DFT results

Fe₂Nd₅B₆ (R-3m, rhombohedral) / r2SCAN / mean Bader basin volume (Nd) 25.4 Å³ / mean Bader basin volume (Fe) 15.9 Å³ / mean Bader basin volume (B) 8.8 Å³
Ni₁₄Zr₂Si₃ (R-3m, rhombohedral) / r2SCAN / plasma frequency 2.63 eV / rms Fermi velocity 2.00 ×10⁵ m/s / resistivity times mean free path 15.9 ×10⁻¹⁶ Ω m² / lowest plasma frequency 2.44 eV / highest plasma frequency 2.73 eV / resistivity times mean free path along best axis 15.1 ×10⁻¹⁶ Ω m²